Calculated properties

AgScInAl (space group #47), +0.75% uniaxial deformation along [010]
functional: SCAN+rVV10
theoretical bandgap energy: 0.00 eV

ReVS2Se2 (space group #187)
functional: rVV10
V/N: 18.7 Å^3/atom